Relaxed structures from a DFT study of these cases:
- an N vacancy with added 2 H near the interface of Si3N4 on the polar faces of GaN
- an N vacancy near the interface of Si3N4 on the polar faces of GaN

They can include metastable forms and reference structures, such as a clean host or a free molecule. Learned potentials proposed many of the starting structures, and made any amorphous part.

A periodic cell (Ga75H23N145Si50, charge +2, net moment 1 μB), relaxed in r2SCAN:
293
Lattice="11.4786 0 0 -0.4415 11.4701 0 -0.2932 -0.2245 23.9293" pbc="T T T"
H 7.243 10.144 0.064
N 10.136 1.233 0.449
N 0.013 6.629 0.548
N 9.172 4.406 0.691
N 2.089 8.856 0.749
N 4.279 11.134 0.741
N 1.659 0.444 0.835
N 6.98 1.962 0.806
N 3.821 2.73 0.83
N 0.753 3.574 0.838
N 6.107 4.997 0.789
N 10.492 9.638 0.763
N 5.221 8.102 0.939
N 3.07 5.795 0.952
N 8.254 7.371 0.972
N 7.381 10.357 1.045
Ga 8.728 2.496 1.235
Ga 0.375 1.688 1.348
Ga 10.109 7.839 1.323
Ga 3.828 9.381 1.328
Ga 0.788 10.195 1.341
Ga 9.191 10.968 1.308
Ga 6.513 0.258 1.409
Ga 3.345 0.924 1.426
Ga 5.673 3.169 1.388
Ga 10.938 4.877 1.413
Ga 1.758 7.038 1.352
Ga 2.569 4.087 1.466
Ga 7.835 5.552 1.453
Ga 4.76 6.292 1.479
Ga 6.93 8.592 1.669
N 3.679 9.548 3.244
N 0.333 1.743 3.334
N 8.787 2.483 3.267
N 10.963 4.823 3.339
N 1.688 7.094 3.346
N 10.121 7.837 3.293
N 0.746 10.144 3.329
N 9.178 10.923 3.304
N 6.52 0.168 3.386
N 3.438 0.982 3.386
N 5.645 3.228 3.363
N 2.562 4.015 3.417
N 7.881 5.513 3.38
N 4.846 6.339 3.5
H 4.356 8.835 3.495
N 6.975 8.557 3.585
Ga 7.014 1.966 3.935
Ga 1.656 0.455 3.961
Ga 10.078 1.219 3.983
Ga 3.883 2.744 4.02
Ga 0.797 3.504 3.988
Ga 9.221 4.232 3.974
Ga 6.127 4.962 4.01
Ga 3.022 5.817 3.972
Ga -0.047 6.583 4.005
Ga 8.414 7.275 3.989
Ga 2.008 8.875 3.987
Ga 10.492 9.643 3.961
Ga 7.432 10.407 4.016
Ga 4.317 11.226 4.018
Ga 5.499 7.777 4.654
N 1.688 0.443 5.946
N 7.029 1.918 5.926
N 0.819 3.489 5.949
N 9.245 4.218 5.932
N 3.048 5.79 5.949
N 8.476 7.234 5.932
N 2.085 8.866 5.934
N 10.523 9.627 5.934
N 10.094 1.181 5.959
N 3.908 2.724 5.977
N 6.172 4.926 5.963
N -0.022 6.548 5.957
N 7.446 10.323 5.989
N 4.347 11.165 5.97
Ga 7.119 8.462 6.442
Ga 3.859 9.37 6.482
Ga 6.572 0.153 6.59
Ga 3.435 0.954 6.617
Ga 0.383 1.713 6.611
Ga 8.777 2.451 6.586
Ga 5.69 3.15 6.591
Ga 2.573 3.988 6.601
Ga 10.998 4.763 6.59
Ga 7.933 5.481 6.565
Ga 4.81 6.088 6.626
Ga 1.736 7.07 6.59
Ga 10.18 7.851 6.604
Ga 0.792 10.155 6.617
Ga 9.218 10.878 6.609
N 6.89 8.423 8.367
H 6.755 9.434 8.387
N 8.771 2.483 8.546
N 5.669 3.217 8.54
N 11.003 4.782 8.542
N 7.888 5.557 8.499
N 4.775 6.22 8.525
N 1.727 7.075 8.527
N 3.913 9.323 8.454
N 6.578 0.17 8.572
N 3.471 0.939 8.57
N 0.424 1.727 8.587
N 2.584 3.991 8.555
N 10.122 7.911 8.552
N 0.827 10.14 8.584
N 9.271 10.924 8.581
Ga 9.223 4.294 9.139
Ga -0.043 6.589 9.147
Ga 8.379 7.325 9.125
Ga 5.136 7.996 9.134
Ga 10.153 1.273 9.216
Ga 6.995 2.013 9.207
Ga 3.901 2.727 9.23
Ga 6.151 4.986 9.175
Ga 2.987 5.763 9.208
Ga 2.14 8.848 9.203
Ga 4.326 11.104 9.174
Ga 1.727 0.43 9.287
Ga 0.845 3.51 9.254
Ga 10.58 9.671 9.324
Ga 7.611 10.793 9.417
N 8.344 7.389 11.018
N 5.245 8.039 11.045
N 10.068 1.237 11.15
N 9.204 4.343 11.055
N 6.147 4.978 11.11
N 3.01 5.795 11.14
N -0.056 6.634 11.057
N 4.288 11.074 11.104
N 6.998 1.959 11.162
N 3.902 2.747 11.175
N 0.833 3.524 11.243
N 2.158 8.829 11.157
N 7.452 10.422 11.24
N 1.719 0.419 11.251
N 10.564 9.745 11.338
Ga 8.784 2.57 11.717
Ga 10.968 4.867 11.671
Ga 7.876 5.624 11.726
Ga 4.798 6.24 11.717
Ga 10.1 7.896 11.744
Ga 6.994 8.578 11.698
Ga 6.448 0.178 11.768
Ga 5.665 3.214 11.801
Ga 1.68 7.05 11.822
Ga 3.933 9.271 11.763
Ga 3.481 0.953 11.872
Ga 0.369 1.709 11.867
Ga 2.609 4.045 11.941
Ga 0.95 10.1 12.026
Ga 9.178 11.013 11.987
H 3.689 1.081 13.437
H 0.222 1.497 13.397
N 6.101 0.021 13.581
N 8.953 2.959 13.557
N 10.798 5.208 13.591
N 8.086 5.784 13.63
N 5.021 6.108 13.6
N 9.996 7.827 13.63
N 6.982 8.287 13.577
N 1.403 7.137 13.734
N 4.064 8.688 13.732
N 2.955 4.287 13.801
N 5.586 3.14 13.876
N 9.048 -0.006 13.96
H -0.013 4.543 14.021
N 1.57 9.823 13.953
H 6.558 3.398 14.093
Si 9.155 4.583 14.092
H 4.267 9.624 14.122
Si 8.401 7.43 14.156
Si 5.499 7.617 14.2
Si -0.216 6.846 14.275
Si 4.558 4.66 14.369
H 0.454 2.662 14.471
Si 2.384 8.342 14.485
H 9.34 10.978 14.544
Si 5.626 1.353 14.628
Si 6.971 11.184 14.642
Si 8.852 1.734 14.734
N 0.554 3.414 15.155
N 7.28 1.384 15.302
Si 2.177 3.919 15.275
Si 0.898 10.608 15.252
N 1.529 0.815 15.505
N 10.672 10.658 15.675
N 3.377 2.753 15.848
N 9.204 4.333 15.755
N 4.666 0.478 15.92
N 10.112 1.849 15.919
N 5.695 7.661 15.904
N 8.466 7.869 15.855
N 6.593 10.18 15.937
N -0.39 6.8 16.018
N 4.711 4.851 16.091
Si 10.621 3.474 16.188
N 2.809 8.053 16.163
Si -0.09 0.815 16.293
Si 3.024 1.193 16.286
H 9.03 5.115 16.374
N 1.95 5.273 16.395
Si 7.039 8.595 16.454
Si 9.801 7.593 16.905
Si 4.377 7.939 16.904
N 1.286 10.03 16.888
Si 5.274 10.874 16.936
Si 4.54 3.361 16.993
H 6.441 2.096 17.087
Si 3.443 5.413 17.204
Si 0.499 5.765 17.163
Si -0.366 10.202 17.299
N 4.246 9.587 17.531
N 11.076 4.225 17.625
Si 2.509 9.177 17.606
N 5.701 2.385 17.731
H 6.803 6.052 17.848
N 2.582 1.374 17.927
N 10.296 8.924 17.943
N -0.141 0.32 18.007
N 9.389 6.444 18.094
N 4.06 6.715 18.104
N 6.856 0.133 18.178
N 3.489 4.022 18.198
N 7.083 8.775 18.161
H 2.036 0.633 18.341
N 0.597 6.762 18.596
H 8.737 2.152 18.66
Si 7.92 6 18.806
Si 2.659 2.754 18.934
Si 7.372 10.371 18.888
N 9.643 2.216 19.118
Si 10.059 3.898 19.065
Si 5.917 1.29 19.159
N 2.101 8.864 19.336
Si 10.358 0.693 19.418
N 8.351 4.437 19.353
Si 10.557 6.526 19.381
N 8.977 10.682 19.507
Si 10.105 9.307 19.649
Si 6.496 8.136 19.727
Si 4.271 6.292 19.831
N 4.971 -0.048 19.946
Si 1.599 7.283 19.947
N 1.286 3.044 19.965
N 3.802 2.327 20.117
N 10.922 4.993 20.09
N 5.422 4.921 20.179
N 2.559 5.876 20.279
N 7.489 6.871 20.259
N 9.887 7.784 20.329
N 4.887 7.939 20.277
N 6.636 9.766 20.323
N 6.392 2.489 20.384
Si 7.105 4.054 20.449
N 2.132 0.337 20.497
Si 1.121 4.67 20.617
N -0.033 9.899 20.603
Si 1.71 10.082 20.578
Si 3.765 0.765 20.776
Si 4.886 3.387 20.761
Si 4.773 9.748 20.799
Si 1.12 1.612 21.049
N 10.98 0.948 21.137
H -0.394 10.71 21.121
Si 8.679 7.387 21.483
H 0.154 8.247 21.529
N 0.695 7.383 21.574
N 3.129 9.898 21.67
Si 7.246 10.111 21.925
N 8.351 0.298 22.149
N 7.344 4.321 22.193
N 0.772 4.843 22.333
N 8.183 8.757 22.345
N 4.499 3.666 22.42
N 9.531 6.04 22.378
N 5.52 10.165 22.406
H 7.547 0.848 22.474
N 4.069 0.973 22.451
Si 9.792 1.268 22.488
N 1.661 2.312 22.537
N 10.108 3.044 22.528
Si -0.178 6.246 22.643
H 5.481 6.155 22.593
Si 8.954 4.408 22.84
Si 4.042 10.865 22.924
Si 3.411 2.429 23.032
Si 0.369 3.362 23.04
Si 5.765 4.75 22.953
H 1.793 8.593 23.655
H 10.1 9.396 23.672
H 7.877 7.34 23.894
H 5.035 7.887 23.85

A periodic cell (Ga75H23N145Si50, charge +2, net moment 1 μB), relaxed in r2SCAN:
293
Lattice="11.4786 0 0 -0.4415 11.4701 0 -0.2932 -0.2245 23.9293" pbc="T T T"
H 7.256 10.14 0.084
N 10.129 1.242 0.461
Ga 4.732 6.334 0.549
N 0.007 6.642 0.556
N 9.161 4.419 0.686
N 6.134 4.973 0.701
N 4.274 11.144 0.741
N 1.652 0.461 0.83
N 6.971 1.981 0.8
N 3.821 2.746 0.819
N 0.764 3.594 0.844
N 5.236 8.172 0.786
N 2.078 8.878 0.752
N 10.481 9.65 0.776
N 3.066 5.838 0.966
N 8.233 7.397 0.982
N 7.369 10.358 1.067
Ga 8.721 2.509 1.25
Ga 10.093 7.855 1.347
Ga 3.813 9.401 1.338
Ga 9.182 10.98 1.333
Ga 6.509 0.276 1.418
Ga 3.337 0.936 1.433
Ga 0.371 1.704 1.361
Ga 5.664 3.183 1.404
Ga 10.933 4.888 1.418
Ga 1.734 7.079 1.374
Ga 0.774 10.219 1.356
Ga 2.585 4.101 1.47
Ga 7.828 5.577 1.452
Ga 6.912 8.599 1.717
H 4.93 6.823 2.822
N 3.691 9.552 3.244
N 0.331 1.769 3.337
N 8.778 2.513 3.268
N 10.953 4.846 3.34
N 1.675 7.113 3.346
N 10.093 7.859 3.313
N 0.745 10.163 3.335
N 9.173 10.946 3.316
N 6.511 0.202 3.386
N 3.432 1.013 3.384
N 5.635 3.282 3.362
N 2.564 4.061 3.409
N 7.862 5.556 3.378
H 4.386 8.869 3.529
N 6.916 8.583 3.63
N 4.836 6.452 3.762
Ga 1.651 0.478 3.979
Ga 10.072 1.247 3.997
Ga 7.004 1.999 3.951
Ga 3.878 2.775 4.034
Ga 0.792 3.529 3.999
Ga 9.208 4.264 3.985
Ga 6.134 4.999 4.048
Ga 2.988 5.848 4.022
Ga -0.07 6.606 4.021
Ga 8.374 7.323 4.04
Ga 2.011 8.898 4.003
Ga 10.487 9.666 3.984
Ga 7.422 10.439 4.041
Ga 4.31 11.252 4.025
Ga 5.5 7.944 4.904
N 7.021 1.956 5.922
N 9.235 4.256 5.934
N 2.095 8.882 5.939
N 10.526 9.646 5.942
N 1.682 0.464 5.95
N 10.095 1.218 5.957
N 3.904 2.754 5.98
N 0.82 3.512 5.952
N 6.167 4.957 5.982
N 3.046 5.81 5.982
N -0.026 6.569 5.962
N 8.44 7.293 5.977
N 7.458 10.392 5.989
N 4.336 11.2 5.962
Ga 3.863 9.411 6.508
Ga 6.56 0.192 6.614
Ga 3.427 0.982 6.628
Ga 0.378 1.735 6.633
Ga 8.77 2.48 6.599
Ga 5.688 3.174 6.619
Ga 2.568 4.007 6.63
Ga 10.993 4.782 6.605
Ga 7.927 5.519 6.601
Ga 1.73 7.092 6.618
Ga 10.179 7.87 6.63
Ga 0.796 10.172 6.633
Ga 9.235 10.92 6.635
Ga 4.809 6.098 6.691
Ga 7.198 8.599 6.663
N 8.766 2.486 8.545
N 11.006 4.785 8.549
N 7.898 5.551 8.521
N 1.733 7.084 8.543
N 7.023 8.609 8.544
N 3.922 9.333 8.458
N 6.557 0.182 8.561
N 3.453 0.957 8.572
N 0.397 1.724 8.598
N 5.677 3.22 8.556
N 2.588 4.01 8.573
N 4.81 6.269 8.57
N 10.131 7.899 8.567
N 0.831 10.144 8.59
N 9.228 10.901 8.583
Ga 5.245 8.079 9.141
Ga 10.097 1.222 9.216
Ga 7.006 1.964 9.212
Ga 3.907 2.736 9.24
Ga 9.226 4.283 9.153
Ga 6.163 4.986 9.198
Ga 3.009 5.789 9.228
Ga -0.037 6.59 9.164
Ga 8.37 7.327 9.16
Ga 2.155 8.857 9.214
Ga 7.46 10.403 9.215
Ga 4.327 11.124 9.163
Ga 1.714 0.439 9.295
Ga 0.84 3.504 9.265
Ga 10.563 9.676 9.312
N 10.071 1.236 11.147
N 9.209 4.332 11.067
N 6.153 4.972 11.128
N -0.048 6.626 11.072
N 8.357 7.368 11.056
N 5.254 8.04 11.065
N 4.285 11.076 11.094
N 7.002 1.951 11.167
N 3.905 2.746 11.182
N 0.836 3.519 11.25
N 3.016 5.794 11.155
N 2.163 8.828 11.167
N 7.439 10.387 11.166
N 1.724 0.42 11.263
N 10.565 9.737 11.327
Ga 6.479 0.145 11.723
Ga 8.783 2.556 11.718
Ga 10.971 4.86 11.679
Ga 7.883 5.613 11.742
Ga 4.807 6.245 11.717
Ga 7.006 8.58 11.714
Ga 5.675 3.202 11.8
Ga 1.686 7.048 11.829
Ga 10.107 7.893 11.753
Ga 3.942 9.274 11.762
Ga 3.495 0.948 11.868
Ga 0.36 1.702 11.868
Ga 2.611 4.041 11.94
Ga 9.136 10.995 11.895
Ga 0.943 10.097 12.018
H 3.746 1.092 13.442
H 0.219 1.504 13.401
N 6.102 -0.013 13.55
N 8.948 2.946 13.563
N 10.798 5.196 13.602
N 8.086 5.772 13.649
N 5.02 6.097 13.605
N 10.004 7.818 13.642
N 6.988 8.277 13.597
N 1.408 7.123 13.743
N 4.066 8.676 13.743
N 2.954 4.273 13.805
N 9.032 -0.018 13.936
N 5.582 3.124 13.874
H -0.012 4.53 14.024
N 1.571 9.81 13.956
H 6.554 3.374 14.099
Si 9.154 4.568 14.1
H 4.271 9.614 14.126
Si 8.407 7.417 14.161
Si 5.502 7.604 14.203
Si -0.211 6.833 14.277
Si 4.56 4.644 14.363
H 0.449 2.65 14.464
Si 2.389 8.332 14.485
H 9.328 10.955 14.492
Si 5.607 1.318 14.586
Si 6.963 11.158 14.619
Si 8.838 1.706 14.721
N 0.552 3.392 15.16
Si 0.893 10.591 15.25
N 7.26 1.358 15.284
Si 2.175 3.9 15.272
N 1.518 0.799 15.501
N 10.668 10.635 15.68
N 9.205 4.321 15.765
N 4.655 0.45 15.905
N 10.097 1.829 15.919
N 3.368 2.733 15.851
N 5.697 7.639 15.913
N 8.472 7.856 15.865
N 6.589 10.161 15.929
N -0.382 6.788 16.026
N 4.713 4.828 16.091
Si 10.616 3.452 16.184
N 2.808 8.038 16.171
Si -0.102 0.796 16.283
Si 3.016 1.17 16.276
H 9.046 5.112 16.375
N 1.952 5.252 16.4
Si 7.04 8.579 16.45
Si 9.809 7.584 16.904
Si 4.377 7.924 16.903
N 1.289 10.024 16.894
Si 5.27 10.853 16.916
Si 4.537 3.336 16.982
H 6.423 2.057 17.058
Si 3.449 5.392 17.199
Si 0.502 5.748 17.162
Si -0.362 10.19 17.301
N 4.25 9.57 17.539
N 11.078 4.206 17.624
Si 2.511 9.165 17.602
N 5.696 2.352 17.717
H 6.802 6.052 17.843
N 2.575 1.351 17.921
N -0.147 0.307 18.009
N 10.307 8.91 17.952
N 9.397 6.437 18.097
N 4.062 6.694 18.105
N 6.858 0.108 18.171
N 3.498 4.003 18.203
N 7.086 8.757 18.164
H 2.014 0.617 18.326
H 8.769 2.13 18.596
N 0.603 6.736 18.607
Si 7.924 5.995 18.792
Si 2.649 2.735 18.921
Si 7.372 10.351 18.886
Si 5.919 1.258 19.136
N 9.636 2.2 19.126
Si 10.062 3.881 19.052
N 8.35 4.42 19.313
N 2.102 8.85 19.339
Si 10.355 0.678 19.417
Si 10.558 6.512 19.384
N 8.974 10.665 19.518
Si 6.499 8.119 19.725
Si 10.107 9.293 19.651
Si 4.267 6.28 19.82
N 4.971 -0.071 19.947
Si 1.603 7.27 19.948
N 1.281 3.031 19.964
N 3.786 2.303 20.109
N 10.911 4.975 20.094
N 5.43 4.906 20.191
N 2.566 5.864 20.293
N 7.493 6.852 20.259
N 9.891 7.771 20.337
N 4.89 7.917 20.285
N 6.633 9.75 20.327
N 6.386 2.465 20.356
Si 7.112 4.02 20.393
N 2.127 0.321 20.503
Si 1.113 4.657 20.613
N -0.036 9.885 20.613
Si 1.705 10.066 20.578
Si 4.883 3.358 20.721
Si 3.76 0.744 20.768
Si 4.77 9.729 20.795
Si 1.116 1.6 21.047
N 10.975 0.939 21.143
H -0.396 10.697 21.129
Si 8.68 7.372 21.481
H 0.161 8.243 21.533
N 0.701 7.377 21.581
N 3.126 9.877 21.675
Si 7.244 10.091 21.928
N 7.382 4.292 22.141
N 8.352 0.277 22.171
N 0.776 4.841 22.335
N 4.067 0.953 22.445
N 4.513 3.618 22.393
N 9.536 6.032 22.382
N 8.169 8.729 22.356
N 5.514 10.132 22.417
H 7.554 0.815 22.53
Si 9.794 1.256 22.498
N 1.664 2.308 22.535
N 10.121 3.036 22.538
H 5.35 6.06 22.625
Si -0.174 6.247 22.648
Si 8.981 4.401 22.836
Si 5.836 4.618 22.88
Si 4.035 10.851 22.923
Si 3.406 2.402 23.023
Si 0.377 3.361 23.046
H 1.775 8.621 23.657
H 10.092 9.406 23.685
H 5.169 8.301 23.771
H 7.862 7.401 23.909

A periodic cell (Ga75H23N145Si50, charge +2, net moment 1 μB), relaxed in r2SCAN:
293
Lattice="11.4786 0 0 -0.4415 11.4701 0 -0.2932 -0.2245 23.9293" pbc="T T T"
H 7.277 10.334 0.031
N 10.164 1.261 0.451
Ga 4.766 6.37 0.463
N 0.051 6.654 0.554
N 9.185 4.432 0.682
N 6.157 4.992 0.689
N 5.292 8.193 0.74
N 1.685 0.46 0.843
N 6.988 2.023 0.799
N 3.843 2.75 0.828
N 0.787 3.605 0.842
N 10.549 9.662 0.785
N 4.308 11.116 0.793
N 8.301 7.39 0.931
N 2.185 8.894 0.855
N 3.118 5.855 0.965
N 7.424 10.437 1.024
Ga 8.745 2.53 1.246
Ga 10.139 7.868 1.341
Ga 9.247 11.005 1.316
Ga 6.537 0.321 1.425
Ga 3.37 0.936 1.443
Ga 0.407 1.712 1.358
Ga 5.68 3.219 1.415
Ga 10.955 4.9 1.416
Ga 7.844 5.594 1.445
Ga 1.777 7.085 1.389
Ga 0.844 10.217 1.394
Ga 2.611 4.118 1.461
Ga 3.93 9.372 1.517
Ga 7.004 8.647 1.57
H 4.7 6.596 2.695
N 0.356 1.77 3.335
N 8.794 2.543 3.266
N 10.952 4.861 3.337
N 10.095 7.882 3.309
N 9.239 10.974 3.296
N 6.542 0.257 3.384
N 3.462 1.01 3.391
N 5.637 3.334 3.373
N 2.556 4.054 3.396
N 7.845 5.592 3.372
N 1.675 7.116 3.36
N 3.923 9.417 3.448
N 0.828 10.148 3.373
N 6.999 8.668 3.475
N 4.779 6.465 3.701
Ga 7.012 2.057 3.948
Ga 1.68 0.482 3.987
Ga 10.092 1.276 3.99
Ga 3.885 2.79 4.03
Ga 0.785 3.535 3.995
Ga 9.194 4.304 3.979
Ga -0.082 6.627 4.013
Ga 8.346 7.37 4.008
Ga 2.124 8.885 4.032
Ga 10.538 9.676 3.982
Ga 7.477 10.499 3.985
Ga 4.346 11.243 4
Ga 6.099 5.077 4.056
Ga 2.948 5.827 4.051
Ga 5.275 8.287 4.279
N 7.008 2.057 5.918
N 9.175 4.313 5.93
N 10.554 9.66 5.942
N 7.478 10.485 5.94
N 4.388 11.412 5.936
N 1.688 0.465 5.961
N 10.08 1.248 5.952
N 3.88 2.804 5.978
N 0.762 3.504 5.95
N 6.069 5.089 5.995
N 2.906 5.749 5.987
N -0.133 6.584 5.957
N 8.299 7.378 5.951
N 2.151 8.824 5.975
H 4.103 10.533 6.349
Ga 6.622 0.294 6.609
Ga 3.397 1.064 6.642
Ga 0.357 1.729 6.634
Ga 8.762 2.528 6.594
Ga 5.656 3.265 6.615
Ga 2.502 3.989 6.644
Ga 10.939 4.787 6.602
Ga 7.854 5.583 6.593
Ga 1.61 7.042 6.625
Ga 10.082 7.905 6.615
Ga 7.043 8.719 6.558
Ga 0.852 10.153 6.64
Ga 9.253 10.94 6.62
Ga 4.65 6.173 6.714
Ga 3.941 8.59 6.699
N 6.549 0.188 8.546
N 8.75 2.493 8.541
N 10.979 4.781 8.548
N 7.866 5.559 8.517
N 6.968 8.614 8.482
N 3.917 9.29 8.504
N 3.441 0.953 8.574
N 0.378 1.713 8.6
N 5.657 3.22 8.554
N 2.555 3.991 8.587
N 4.771 6.229 8.634
N 1.696 7.07 8.553
N 10.094 7.902 8.554
N 0.825 10.134 8.596
N 9.212 10.9 8.57
Ga 9.197 4.294 9.15
Ga 8.325 7.345 9.13
Ga 4.319 11.111 9.139
Ga 10.075 1.221 9.211
Ga 6.989 1.971 9.209
Ga 6.138 4.977 9.211
Ga -0.081 6.589 9.165
Ga 5.248 8.037 9.201
Ga 2.127 8.841 9.239
Ga 7.44 10.393 9.193
Ga 1.699 0.431 9.298
Ga 3.891 2.735 9.25
Ga 0.809 3.495 9.273
Ga 2.971 5.768 9.255
Ga 10.545 9.675 9.301
N 8.334 7.37 11.037
N 10.054 1.232 11.143
N 9.191 4.332 11.065
N 6.141 4.96 11.144
N -0.069 6.623 11.073
N 5.249 8.025 11.107
N 7.425 10.378 11.149
N 4.275 11.064 11.078
N 6.988 1.944 11.163
N 3.892 2.738 11.189
N 2.991 5.783 11.178
N 2.149 8.817 11.182
N 1.709 0.412 11.265
N 0.816 3.511 11.259
N 10.551 9.732 11.32
Ga 6.466 0.137 11.713
Ga 8.768 2.554 11.715
Ga 10.952 4.855 11.679
Ga 7.869 5.614 11.741
Ga 4.789 6.226 11.734
Ga 10.085 7.89 11.746
Ga 7.001 8.579 11.729
Ga 5.663 3.192 11.808
Ga 1.665 7.039 11.839
Ga 3.931 9.268 11.772
Ga 3.484 0.936 11.863
Ga 0.342 1.692 11.87
Ga 9.121 10.99 11.884
Ga 2.594 4.028 11.954
Ga 0.927 10.09 12.024
H 3.735 1.067 13.436
H 0.199 1.488 13.403
N 6.102 -0.024 13.544
N 8.94 2.94 13.562
N 10.791 5.19 13.602
N 8.082 5.769 13.648
N 5.015 6.087 13.62
N 9.998 7.813 13.639
N 6.986 8.274 13.608
N 2.955 4.259 13.814
N 1.402 7.113 13.751
N 4.06 8.669 13.752
N 9.03 -0.029 13.929
N 5.58 3.11 13.88
H -0.017 4.525 14.023
N 1.566 9.8 13.959
H 6.553 3.358 14.1
Si 9.146 4.561 14.1
H 4.264 9.605 14.139
Si 8.405 7.411 14.166
Si 5.498 7.595 14.21
Si -0.218 6.827 14.278
Si 4.56 4.631 14.373
H 0.449 2.645 14.462
Si 2.383 8.322 14.492
H 9.328 10.944 14.481
Si 5.609 1.305 14.588
Si 6.963 11.144 14.615
Si 8.838 1.695 14.717
N 0.551 3.386 15.159
N 7.261 1.343 15.282
Si 2.175 3.888 15.28
Si 0.894 10.586 15.252
N 1.52 0.793 15.503
N 10.67 10.629 15.682
N 9.202 4.314 15.765
N 4.657 0.438 15.905
N 10.096 1.822 15.916
N 3.368 2.722 15.861
N 5.698 7.629 15.918
N 8.475 7.848 15.869
N 6.591 10.151 15.93
N -0.379 6.78 16.025
N 4.72 4.812 16.101
Si 10.614 3.446 16.182
N 2.807 8.029 16.179
Si -0.102 0.791 16.283
Si 3.019 1.157 16.281
H 9.046 5.106 16.375
N 1.961 5.239 16.408
Si 7.043 8.57 16.453
Si 9.815 7.578 16.906
Si 4.378 7.914 16.909
N 1.294 10.02 16.897
Si 5.274 10.843 16.918
Si 4.542 3.32 16.989
H 6.428 2.041 17.066
Si 3.456 5.375 17.209
Si 0.509 5.74 17.16
Si -0.358 10.187 17.302
N 4.254 9.561 17.541
N 11.082 4.197 17.62
Si 2.515 9.16 17.605
N 5.7 2.335 17.723
H 6.812 6.047 17.847
N 2.59 1.332 17.93
N -0.142 0.304 18.009
N 10.314 8.905 17.951
N 9.409 6.429 18.097
N 4.07 6.682 18.109
N 6.862 0.096 18.174
N 3.508 3.986 18.214
N 7.093 8.749 18.167
H 2.034 0.595 18.338
H 8.776 2.123 18.604
N 0.617 6.73 18.603
Si 7.937 5.989 18.793
Si 2.665 2.714 18.933
Si 7.38 10.342 18.889
Si 5.926 1.243 19.144
N 9.645 2.193 19.131
Si 10.073 3.873 19.051
N 8.362 4.413 19.31
N 2.114 8.844 19.345
Si 10.365 0.672 19.42
Si 10.574 6.502 19.38
N 8.983 10.658 19.519
Si 6.511 8.109 19.73
Si 10.12 9.287 19.651
Si 4.279 6.27 19.823
Si 1.617 7.262 19.947
N 4.985 -0.085 19.965
N 1.297 3.018 19.969
N 3.801 2.281 20.125
N 10.927 4.965 20.09
N 5.442 4.894 20.193
N 2.578 5.853 20.291
N 7.509 6.845 20.261
N 9.912 7.762 20.33
N 4.903 7.905 20.291
N 6.643 9.741 20.331
N 6.402 2.454 20.358
Si 7.126 4.011 20.391
N 2.143 0.307 20.522
Si 1.129 4.647 20.611
N -0.025 9.88 20.614
Si 1.717 10.052 20.592
Si 4.898 3.344 20.723
Si 3.777 0.724 20.796
Si 4.783 9.719 20.809
N 10.99 0.934 21.144
Si 1.132 1.591 21.056
H -0.385 10.693 21.129
Si 8.705 7.368 21.476
H 0.181 8.238 21.53
N 0.722 7.373 21.575
N 3.14 9.86 21.693
Si 7.269 10.082 21.924
N 7.403 4.292 22.135
N 8.37 0.276 22.165
N 0.799 4.839 22.332
N 8.203 8.729 22.344
N 4.535 3.598 22.397
N 9.565 6.032 22.379
N 5.532 10.119 22.428
H 7.565 0.82 22.499
N 4.08 0.925 22.478
Si 9.812 1.26 22.496
N 1.682 2.301 22.542
N 10.14 3.04 22.531
H 5.334 6.041 22.61
Si -0.144 6.249 22.649
Si 9.005 4.405 22.832
Si 5.859 4.597 22.88
Si 3.426 2.388 23.035
Si 0.396 3.362 23.045
Si 4.048 10.819 22.961
H 5.142 8.373 23.729
H 10.194 9.425 23.692
H 7.956 7.354 23.85
H 1.953 8.677 23.761
